Q: What does r2SCAN+rVV10 give for wurtzite AlN with Zn on 8.33% of the cation sites and Sn on 8.33% of the cation sites (stress-free, one quasi-random Al40Zn4Sn4N48 cell)?
A: The ECN of Al is 4.0, the average first-shell bond length of Al is 1.893 Å, the ECN of Zn is 4.0, the average first-shell bond length of Zn is 2.030 Å, the ECN of Sn is 4.0 and the average first-shell bond length of Sn is 2.042 Å.

Task: estimate the ωB97X-D3(BJ) result for gaseous P(NMe2)⁻ (doublet, anion of: (dimethylamido)phosphorus).
Answer: Hirshfeld charge of the phosphorus atom -0.63 e, Hirshfeld partial charge of the N(CH3)2 ligand -0.37 e, unpaired spin population on phosphorus from Hirshfeld analysis 0.80 and Hirshfeld spin population of the NMe2 group 0.20

Task: estimate the transition-state theory on r2SCAN+rVV10 result for the reaction HfCp(NMe2)3 → Hf(C5H5)(NMe2)2* + NMe2* (HfCp(NMe2)3 = (cyclopentadienyl)tris(dimethylamido)hafnium) at a full inhibitor layer of butylamine (bound by BuNH2 → C4H10N* + ½ H2; 6.1 per nm²) on bare (110) face of tungsten (1.48 nm² surface unit cell, gas-phase pressure of 10 Pa) (remark: not checked against measurements; a surface atom is drawn up, over an unknown barrier; from a constrained structure, not a true saddle; the final products' energy is unknown; with estimated vibrations).
Answer: log10 of the site-normalized net reaction rate in s⁻¹ at 150 °C, with competing channels neglected -126.2, log10 of the site-normalized net reaction rate in s⁻¹ at 250 °C, with competing channels neglected -103.4 and log10 of the site-normalized net reaction rate in s⁻¹ at 350 °C, with competing channels neglected -88.0

Q: What does LAK on r2SCAN geometries give for an In atom (bonded to 5 O at 2.06 to 2.28 Å) in non-crystalline In–Ga–Zn oxide with [In]:[Ga]:[Zn] = 5:1:3 (quenched structure 3, no defects) (remark: such values missed their lab check, which had only other elements; a learned potential made the glass)?
A: The ¹¹⁵In nuclear quadrupole coupling constant (C_Q) is -210 MHz.